Q: What does RPBE//rev-vdW-DF2 give for CH2CH2OH adsorbed on Mo(110) precovered with 2.9 (CH3)3CN per nm² (1.75 nm² cell) (remark: the same calculation in rev-vdW-DF2 missed its lab check on clean surfaces; the clean surface was searched harder than the layer; the clean surface's cell may differ in width)?
A: The adsorption energy difference from the bare surface (positive if weaker) is 1.25 eV.

Task: estimate the r2SCAN+rVV10//rev-vdW-DF2 result for the HCOO adsorbate on Ru(101̄5) precovered with acetylacetonate (acac) at an areal density of 1.8 nm⁻² (1.69 nm² cell, acac: acetylacetonate) (remark: the same calculation in rev-vdW-DF2 missed its lab check on clean surfaces; the clean surface's cell may differ in width).
Answer: adsorption energy difference from the bare surface (positive if weaker) -0.18 eV